Computed values

Cu2In2TeS3 [C2]; r²SCAN; net magnetic moment μ 0.00 μ_B/atom
MgGeV2O8(11-1) surface [C2/m, monoclinic]; r²SCAN; γ_surf 0.75 J/m2
IrNi2Ta [I4/mmm, tetragonal]; r²SCAN; net magnetic moment μ 0.00 μ_B/atom
BaCsSiTe3(001) surface [C2/m, monoclinic]; r²SCAN; γ_surf 0.17 J/m2
Ru2FeTa(110) surface [Fm-3m, cubic], slab: large; RPBE; RPBE-calculated hydrogen adsorption energy ΔE_H* -0.65 eV
La2LiS3(0001) surface [P-3m1, trigonal], a different cut; r²SCAN; γ_surf 0.45 J/m2
AgCuPtPdNa2(001) surface [Cm, monoclinic]; r²SCAN (remark: on the second side of (001), O next to Ag and Na, H to Pt); dissociation barrier of adsorbed H2O (r2SCAN) 0.50 eV; dissociative chemisorption energy of H2O with fragments on neighbouring sites at the r²SCAN level -0.98 eV; r2SCAN TS energy for H2O dissociation relative to the gas-phase molecule and clean surface -0.19 eV
AlSrBO4 [I-4, tetragonal]; HSEsol; computed bandgap energy 6.38 eV
CuReO4 (copper(I) perrhenate) [Cmcm, orthorhombic]; r2SCAN's bands and phonons, by Fröhlich's formula; Fröhlich parameter max(αe, αh) with r²SCAN phonons 1.1
Al9Sc7O24 [Cm, monoclinic]; r²SCAN; shear modulus 126 GPa; tensile modulus 318 GPa
Al7Ru2Ni6Si2 [P-31m, trigonal]; r²SCAN; net magnetic moment μ 0.00 μ_B/atom
CuAs2O4 [P42/mbc]; r2SCAN+U+rVV10; incompressibility 47 GPa